Computed values

With DFT (PBEsol), we obtain for LaAuPb [P6_3mc, #186] ([1-100]–[0001] shear strain: +2.25%) a strain energy of 1.810 meV/atom and a τ of 0.980 GPa.
With DFT-LDA, we obtain for RbLi2BrCl2 [Immm] (+0.8% uniaxial strain along [010]) a strain energy of 0.125 meV/atom and a σ_uniaxial (tensile > 0) of 0.255 GPa.
With WC, we obtain for beta-CuCNS [R3m, #160] (biaxially strained by -3% in the (10-10) plane, cell otherwise fixed) a strain energy of 18.96 meV/atom and an average in-plane normal stress (+ tensile, − compressive) of -6.378 GPa.
Calculations on Hf2W7 [P-3m1, #164] (biaxially strained by -3% in the (0001) plane, cell otherwise fixed) with PET-OMAD-S (machine-learned potential) yield a strain energy of 52.09 meV/atom and an average in-plane normal stress (+ tensile, − compressive) of -18.12 GPa.
With DFT (PBEsol), we obtain for silica [P2_1/c, #14] (biaxially strained by -3% in the (001) plane, cell otherwise fixed) a strain energy of 5.445 meV/atom and an average in-plane normal stress (+ tensile, − compressive) of -1.859 GPa.
With PET-OMat-S (machine-learned potential), we obtain for ordered Ba0.5Ca0.5Al2O4 [Pm, #6] ((100) biaxial strain, ε = -2.25%) a strain energy of 9.440 meV/atom and an average in-plane normal stress (+ tensile, − compressive) of -6.114 GPa.
With DFT (PBEsol), we obtain for tetragonal cesium tin bromide ((001) biaxial strain, ε = -1.5%) a strain energy of 2.137 meV/atom and an average in-plane normal stress (+ tensile, − compressive) of -0.587 GPa.
Calculations on 8H-silicon carbide ([11-20]–[1-100] shear strain: +3.6%) with PET-OMAD-S+D3(BJ) (machine-learned potential) yield a strain energy of 7.270 meV/atom and a τ of 6.381 GPa.